Compound & Symmetry & Case & Functional & Remark & Result & experimental value \\
\hline
ZnHg$_4$Se$_2$Te$_3$ & I$\bar{4}$m2, tetragonal & - & HSE06 & - & calculated band gap 0.16 eV & - \\
Al$_4$GeO$_8$ & C2/m, monoclinic & +2% uniaxial strain along [100] & r2SCAN & - & volume 10.0 Å³ per atom & - \\
KH2I & Pmmn & - & r2SCAN+D3(BJ) & doubtful & mean distance to the nearest neighbour 2.082 Å; lattice constant a 4.836 Å; lattice constant c 9.197 Å; mean distance from the K site to its 6 nearest neighbours 3.498 Å & - \\
Zn$_5$S$_3$Te$_2$ & C2, monoclinic & +3% uniaxial strain along [010] & DSH & - & calculated smallest direct gap 2.788 eV & - \\
ScZrLiZn & P4mm, tetragonal & - & PBEsol & - & volume 18.6 Å³ per atom & - \\
Ti$_4$CO & P2/m, monoclinic & - & HSE06 & without LO-TO splitting & highest zone-center phonon frequency 664 cm⁻¹ & - \\
chalcopyrite silver gallium sulfide & I$\bar{4}$2d, tetragonal & -1.5% uniaxial strain along [001] & N12 & - & static dielectric constant 9.3 & unstrained AgGaS2 (chalcopyrite, I-42d): static permittivity = 8.37 \\
TiSn$_3$S$_3$Se$_5$ & P3m1, trigonal & +1.6% uniaxial strain along [1-100] & optB88-vdW & - & volume 25.1 Å³ per atom & - \\
Ba2FeAgO6 & Fm-3m & - & CHGNet 0.3.0 (machine-learned potential) & not the ground state & volume 13.8 Å³ per atom & - \\
NiIn & P6/mmm, hexagonal & on the lattice of CuIn & PBEsol+DMFT & - & largest lasting moment of a d shell in the paramagnet 0.075 μB; largest instantaneous moment of a d shell 0.996 μB; mass enhancement of the quasiparticles 1.369 & - \\
Si$_5$Ge$_3$Sn$_2$ & R3m, rhombohedral & - & PBEsol & - & density of states within about 0.2 eV of the Fermi level 0.079 states/eV per atom; shear modulus (Hill average) 40.40 GPa; Young's modulus (Hill average) 101.5 GPa; elastic constant C11 124.1 GPa; elastic constant C12 47.77 GPa; elastic constant C13 32.84 GPa & - \\
YHfCu & P4/nmm & - & PBEsol & without LO-TO splitting & highest zone-center phonon frequency 192 cm⁻¹ & - \\